| crystal | space group | case | functional | calculated minimum direct band gap [eV] | observed |
|---|---|---|---|---|---|
| 3C-SiC | F-43m | at 2 GPa | GW (G0W0 from PBE) | 5.638 | SiC (cubic, F-43m) at ambient pressure: smallest direct gap = 6.0 eV (300 K) |